optB88-vdW//rev-vdW-DF2 predicts that Al(CH3)2 adsorbed on Al-terminated θ-CuAl2(001) precovered with 3.8 (Cp) per nm² (slab area 1.83 × 10⁻¹⁴ cm² per cell) (remark: the same calculation in rev-vdW-DF2 missed its lab check on clean surfaces; the surface itself rearranges; an adsorbed state may be short-lived; the search may have missed a lower arrangement of the layer) has a formation energy (reference species: Al(s), CH₄(g), H₂(g)) of 1.24 eV.